Formula & Functional & Shortest bond from adsorbate Ta to surface N [Å] & Shortest bond from adsorbate Ta to surface Ta [Å] & Shortest bond from adsorbate C to surface Ta [Å] & Shortest bond from adsorbate N to surface Ta [Å] & Ta-C bond length within the adsorbate [Å] & Ta-N bond length within the adsorbate [Å] \\
\hline
Ta(CH3NCH2)(N(CH3)2) adsorbed on N-terminated ε-TaN(10-11) & rev-vdW-DF2 & 2.31 & 2.77 & 2.66 & 2.19 & 2.18 & 2.15 \\